Calculated properties

formula & space group & case & theory & remark & lattice thermal conductivity at 200 K [W/(m K)] & lattice thermal conductivity at 400 K [W/(m K)] & lattice thermal conductivity at 600 K [W/(m K)] \\
\hline
zinc-blende InAs & F-43m & Si on In's site, charge +1, no free-carrier scattering, 1e20 defects/cm³ & r²SCAN + T-matrix and Boltzmann transport & this method missed its lab check on dopants that give free carriers; the defect's scattering is probably a little low; the host's gap nearly or wholly closes in this functional & 24.9 & 12.9 & 8.35 \\
corundum (Al2O3) & - & Ni interstitial, q = +2, S = 2/2, n_def = 1×10²⁰ cm⁻³, without phonon–carrier scattering, orientational average & r²SCAN + T-matrix and Boltzmann transport & this method missed its lab check on dopants that give free carriers; the defect's scattering is probably a little low; leaves out scattering by the defect's spin or reorientation & 51.7 & 22.4 & 15.2 \\
tetragonal rutile SnO2 & - & Ni substitutional on Sn, defect charge q = 0, n_def = 1 × 10^20 cm^-3, orientation-averaged & HSE06 (partly with r²SCAN force constants) + T-matrix and Boltzmann transport & the same calculation in r2SCAN missed its lab check & 62.2 & 29.4 & 19.3 \\
MgO & - & Nb substitutional on Mg, charge state 0, 3 unpaired spins, defect concentration 1e20 cm⁻³ & HSE06 (partly with r²SCAN force constants) + T-matrix and Boltzmann transport & the same calculation in r2SCAN missed its lab check; leaves out scattering by the defect's spin or reorientation & 60.0 & 31.5 & 20.9 \\
C & Fd-3m & F on C's site, neutral, 1 unpaired electron, 1e20 defects/cm³ & r²SCAN + T-matrix and Boltzmann transport & this method missed its lab check; leaves out scattering by the defect's spin or reorientation & 1300 & 511 & 422 \\
rhombohedral ZnInGaO4 & No. 160 & Co substitutional on Ga, 1 × 10²⁰ neutral defects per cm³, each with 2 unpaired electrons, ordered configuration, averaged over crystal directions & r²SCAN + T-matrix and Boltzmann transport & this method missed its lab check; leaves out scattering by the defect's spin or reorientation; the real, disordered material conducts heat much less well & 42.3 & 17.0 & 10.7 \\
3C-SiC & - & Zn interstitial, q = +2, defect density 1×10²⁰ cm⁻³, without phonon-carrier scattering & r²SCAN + T-matrix and Boltzmann transport & this method missed its lab check on dopants that give free carriers; the defect's scattering is probably a little low; may not be converged in the phonon mesh & 293 & 166 & 120 \\
monoclinic HfO2 & - & P substitutional on Hf, off-centre P configuration, q = -1, n_def = 1 × 10^20 cm^-3, phonon–electron scattering omitted, directional avg. & HSE06 (partly with r²SCAN force constants) + T-matrix and Boltzmann transport & the same calculation in r2SCAN missed its lab check on dopants that give free carriers; the defect's scattering is probably a little low; the host's anharmonic force constants fit less well than usual & 16.2 & 8.39 & 5.86 \\
β-Si3N4 & No. 176 & Hf substitutional on Si, defect charge q = 0, n_def = 1 × 10^20 cm^-3, orientation-averaged & PBEsol (partly with r²SCAN force constants) + T-matrix and Boltzmann transport & the same calculation in r2SCAN missed its lab check; this method makes the pure crystal's conductivity far too high & 58.0 & 40.9 & 31.4 \\
alpha-Ga2O3 & No. 167 & Sb substitutional on Ga, charge state +2, free-carrier scattering neglected, defect concentration 1 × 10²⁰ cm⁻³, directionally averaged & HSE06 (partly with r²SCAN force constants) + T-matrix and Boltzmann transport & the same calculation in r2SCAN missed its lab check on dopants that give free carriers; the defect's scattering is probably a little low & 22.4 & 10.1 & 6.71 \\
InP & - & Co substitutional on In, defect conc. 1E20/cm3, q = -1, 3 unpaired e⁻, excl. free-carrier scattering & r²SCAN + T-matrix and Boltzmann transport & this method missed its lab check on dopants that give free carriers; the defect's scattering is probably a little low; leaves out scattering by the defect's spin or reorientation & 51.3 & 27.4 & 17.8 \\
argutite (GeO2) & - & N substitutional on O, charge q = 0, spin moment 1 μ_B, n_def = 1×10²⁰ cm⁻³, orientationally averaged & HSE06 (partly with r²SCAN force constants) + T-matrix and Boltzmann transport & the same calculation in r2SCAN missed its lab check; leaves out scattering by the defect's spin or reorientation & 90.1 & 35.7 & 22.4 \\
zincblende GeSi & - & O interstitial, ordered cell, neutral defect density 1e20 cm⁻³ & r²SCAN + T-matrix and Boltzmann transport & this method missed its lab check; the real, disordered material conducts heat much less well; rough, as an atom is too loosely held to be harmonic & 87.8 & 51.7 & 38.0 \\
AlN & - & Zn interstitial, defect charge q = 0, n_def = 1 × 10^20 cm^-3, orientation-averaged & r²SCAN + T-matrix and Boltzmann transport & this method missed its lab check & 159 & 92.5 & 69.1 \\
GaAs & - & H interstitial, q = -1, defect density 1×10²⁰ cm⁻³, without phonon-carrier scattering & PBEsol (partly with r²SCAN force constants) + T-matrix and Boltzmann transport & the same calculation in r2SCAN missed its lab check on dopants that give free carriers; the defect's scattering is probably a little low; from a small supercell, whose images affect the defect strongly & 27.9 & 15.7 & 10.9 \\
Ge & - & Ga on a lattice site, q = -1, defect density 1×10²⁰ cm⁻³, without phonon-carrier scattering & r²SCAN + T-matrix and Boltzmann transport & this method missed its lab check on dopants that give free carriers & 87.6 & 42.1 & 27.2 \\